DFT results

Calculations on GeSiN₂O (space group No. 4) (+1.2% isotropic strain within the (001) plane) with PBEsol yield a length of lattice vector a of 5.436 Å, a lattice parameter b of 5.049 Å, a cell length c of 5.365 Å, a mass density of 3.664 g/cm^3, an average nearest-neighbor distance of 1.703 Å and a minimum distance from Ge to its nearest neighbors of 1.770 Å.
Calculations on Au₂SrSnO₄ (space group No. 164) with WC yield an E_form of -1.10 eV atom⁻¹.
With r2SCAN, we obtain for Co₃TlO₄ (space group No. 87) a maximum local spin moment of 2.500 μB.
With PBE, we obtain for ordered Hf₀.₅Ti₀.₅Mo₀.₅W₀.₅O₄ (space group No. 47) a magnetic moment per atom of 0.22 μB/atom.
Calculations on W₂IrCo₅ (space group No. 38) (at the lattice parameters of Ta₂IrCo₅) with PBE yield a magnetic moment per atom of 0.22 μB/atom.
Calculations on Mg₅NdCr₄ (space group No. 164) with PBE yield an E_form of 0.52 eV atom⁻¹.
With PBEsol, we obtain for InAlN2 (space group P3m1) an atomic volume of 12.9 Å³/atom.
With PBE, we obtain for ordered W₀.₂₅Mo₀.₇₅N (space group No. 187) a B0 of 351 GPa.
Calculations on CuBi (space group R-3m) with PET-MAD-S 1.6 (machine-learned potential) (remark: doubtful: it relaxed to a cell whose proportions differ from the given one's by over 8%) yield an atomic volume of 21.7 Å³/atom.
Calculations on A15 Ti₃Ir (space group No. 223) (-1.6% uniaxial deformation along [111]) with PBE (remark: without LO-TO splitting) yield a highest optical phonon frequency at Γ of 321 cm⁻¹.
Calculations on SnGe5Si2 (space group R3m) (+1.5% biaxial strain in the (0001) plane) with LDA yield an atomic volume of 23.0 Å³/atom.
Calculations on V₃Ge (space group No. 221) (at the lattice parameters of Nb₃Ge) with PBE (remark: doubtful) yield a Fermi-surface average of vF of 1.611 10⁵ m/s.
With PBEsol, we obtain for a two-dimensional structure of GeMoTe₃ (remark: not the ground state; doubtful) a maximum local spin moment of 1.882 μB.
Calculations on yttrium sesquicarbide (Y₂C₃) (space group No. 220) (+2.25% isotropic strain within the (001) plane) with SevenNet-0 (machine-learned potential) yield an atomic volume of 14.6 Å³/atom.
Calculations on B2 W₀.₅Mo₀.₅ (space group No. 221) (P4/mmm starting geometry) with r2SCAN yield an E_form of 0.00 eV atom⁻¹.
With PBE, we obtain for ordered Sc₀.₇₅In₀.₂₅N (space group No. 221) (-2.4% isotropic strain within the (001) plane) an energy relative to the unstrained structure of 18.00 meV/atom and an avg. in-plane stress (+ = tension) of -10.47 GPa.